DFT results

At the r²SCAN level, rhombohedral Ba2BiSbO6 shows a ρ_calc of 7.41 g/cc, an energy above the convex hull of competing phases of -42 meV atom⁻¹ and an atomisation energy per atom of 4.83 eV/atom.
At the r2SCAN+rVV10 level, Sc1 Zr1 in Fd-3m shows a ρ_calc of 4.80 g/cc, an energy above the convex hull of competing phases of 90 meV atom⁻¹, an atomisation energy per atom of 5.01 eV/atom and a total DOS at the Fermi energy of 1.56 per eV per atom.
At the r²SCAN level, Cl2 Cs1 F2 K1 in P4/mmm shows a ρ_calc of 3.01 g/cc, an energy above the convex hull of competing phases of 33 meV atom⁻¹ and an atomisation energy per atom of 2.96 eV/atom.
At the r²SCAN level, Ge1 Mo1 Si1 in I4/mmm shows a ρ_calc of 7.20 g/cc, an energy above the convex hull of competing phases of 233 meV atom⁻¹ and a total DOS at the Fermi energy of 0.27 per eV per atom.
At the PBE level, Ca1 Ga2 Pd2 in I4/mmm shows a ρ_calc of 6.76 g/cc, an energy above the convex hull of competing phases of -7 meV atom⁻¹, an atomisation energy per atom of 3.63 eV/atom and a total DOS at the Fermi energy of 0.50 per eV per atom.
According to r2SCAN+rVV10, 2H-tantalum disulfide has a ρ_calc of 6.96 g/cc and an atomisation energy per atom of 6.05 eV/atom. In the lab, it shows a density of 6.86 g/cm³ (hexagonal). In the lab, TaS2 (phase not stated) shows a cohesive energy of 5.87 eV per atom.
At the r2SCAN+rVV10 level, Ca2 H4 Pd1 in I4/mmm shows a ρ_calc of 3.72 g/cc, an atomisation energy per atom of 3.22 eV/atom and a total DOS at the Fermi energy of 0.136 per eV per atom.
At the rev-vdW-DF2 level, Br1 I1 Tl2 in Fm-3m shows a ρ_calc of 7.44 g/cc and an energy above the convex hull of competing phases of 11 meV atom⁻¹.
At the r2SCAN+rVV10 level, Au1 Na1 Te1 in Pmma shows a ρ_calc of 6.85 g/cc, an energy above the convex hull of competing phases of 58 meV atom⁻¹ and an atomisation energy per atom of 3.01 eV/atom.
At the r2SCAN+rVV10 level, SrIrAs in Pnma shows a ρ_calc of 8.29 g/cc, an atomisation energy per atom of 4.95 eV/atom and a total DOS at the Fermi energy of 0.076 per eV per atom.
According to PBE, NaCl-type terbium monotelluride has a ρ_calc of 8.06 g/cc, an energy above the convex hull of competing phases of 14 meV atom⁻¹ and a total DOS at the Fermi energy of 0.58 per eV per atom.
At the r²SCAN level, As2 Cs1 Ir1 Ru1 in I-4m2 shows a ρ_calc of 7.86 g/cc, an energy above the convex hull of competing phases of -56 meV atom⁻¹, an atomisation energy per atom of 4.55 eV/atom and a total DOS at the Fermi energy of 0.22 per eV per atom.
At the r²SCAN level, TaNb2MoCo2 in Fmm2 shows a ρ_calc of 10.74 g/cc, an energy above the convex hull of competing phases of 82 meV atom⁻¹, an atomisation energy per atom of 6.06 eV/atom and a total DOS at the Fermi energy of 0.83 per eV per atom.
According to r²SCAN, K2BeTiO4 in I-4 has a ρ_calc of 2.94 g/cc and an atomisation energy per atom of 5.38 eV/atom.
At the r2SCAN+rVV10 level, As4 Cd1 Mg3 Sr2 in P3m1 shows a ρ_calc of 4.40 g/cc, an energy above the convex hull of competing phases of -3 meV atom⁻¹ and an atomisation energy per atom of 3.36 eV/atom.
At the r²SCAN level, F6 K1 O5 Ta3 in P-6 shows a ρ_calc of 5.02 g/cc and an atomisation energy per atom of 6.25 eV/atom.
According to r²SCAN, epsilon-zirconium dihydride has a ρ_calc of 5.64 g/cc, an energy above the convex hull of competing phases of -58 meV atom⁻¹ and a total DOS at the Fermi energy of 0.17 per eV per atom. Experiment gives it a density of 5.6 g/cm³ (298 K).
According to r²SCAN, Mo1 P2 Tc1 in P-6m2 has a ρ_calc of 7.50 g/cc, an energy above the convex hull of competing phases of 41 meV atom⁻¹, an atomisation energy per atom of 5.30 eV/atom and a total DOS at the Fermi energy of 0.36 per eV per atom.
At the r²SCAN level, Li2 Mg2 Si2 Sr1 in R-3m shows a ρ_calc of 2.32 g/cc, an energy above the convex hull of competing phases of -6 meV atom⁻¹, an atomisation energy per atom of 2.90 eV/atom and a total DOS at the Fermi energy of 0.02 per eV per atom.
According to vdW-DF3-opt2, Li1 Na1 O1 in P4/nmm has a ρ_calc of 2.53 g/cc and an energy above the convex hull of competing phases of 13 meV atom⁻¹.
According to r²SCAN, C1 O1 Zr2 in R-3m has a ρ_calc of 6.90 g/cc, an atomisation energy per atom of 7.43 eV/atom and a total DOS at the Fermi energy of 0.26 per eV per atom.
At the r²SCAN level, Ba3WO6 (tribarium tungstate) in R-3 shows a ρ_calc of 6.77 g/cc, an energy above the convex hull of competing phases of 31 meV atom⁻¹ and an atomisation energy per atom of 6.02 eV/atom.
At the r²SCAN level, BiAsO4 (bismuth arsenate) in I41/a shows a ρ_calc of 7.61 g/cc, an energy above the convex hull of competing phases of -136 meV atom⁻¹ and an atomisation energy per atom of 4.18 eV/atom. In the lab, BiAsO4 (I41/a) shows a density of 7.64 g/cm³ (tetrarooseveltite, scheelite type, from X-ray cell).
According to r2SCAN+rVV10, Br4 Cs2 I2 Pd1 in I4/mmm has a ρ_calc of 4.99 g/cc, an energy above the convex hull of competing phases of -9 meV atom⁻¹ and an atomisation energy per atom of 2.77 eV/atom.
According to r2SCAN+D4, Ga1 S1 Si1 in R-3m has a ρ_calc of 3.37 g/cc and an energy above the convex hull of competing phases of 25 meV atom⁻¹.
According to r²SCAN, B4 Li4 Ti1 in P-3m1 has a ρ_calc of 1.73 g/cc, an energy above the convex hull of competing phases of 18 meV atom⁻¹, an atomisation energy per atom of 4.44 eV/atom and a total DOS at the Fermi energy of 0.22 per eV per atom.
At the r²SCAN level, Li2 Pd1 Si3 in P63/mmc shows a ρ_calc of 3.91 g/cc, an energy above the convex hull of competing phases of -20 meV atom⁻¹, an atomisation energy per atom of 3.93 eV/atom and a total DOS at the Fermi energy of 0.11 per eV per atom.
According to r²SCAN, As3 Cd1 K1 O6 in R3 has a ρ_calc of 3.89 g/cc, an energy above the convex hull of competing phases of 127 meV atom⁻¹ and an atomisation energy per atom of 3.82 eV/atom.
According to r2SCAN+rVV10, Hg3Zn7Cl20 in C2 has a ρ_calc of 3.87 g/cc, an energy above the convex hull of competing phases of 28 meV atom⁻¹ and an atomisation energy per atom of 2.56 eV/atom.
According to r²SCAN, CaCuGa in Imm2 has a ρ_calc of 4.93 g/cc, an energy above the convex hull of competing phases of -5 meV atom⁻¹, an atomisation energy per atom of 3.33 eV/atom and a total DOS at the Fermi energy of 0.40 per eV per atom.
According to r2SCAN+rVV10, AsSeI in Pna21 has a ρ_calc of 5.18 g/cc and an atomisation energy per atom of 2.59 eV/atom.
According to r²SCAN, Re1 Tc1 Ti1 in P4/mmm has a ρ_calc of 12.44 g/cc, an atomisation energy per atom of 6.54 eV/atom and a total DOS at the Fermi energy of 0.533 per eV per atom.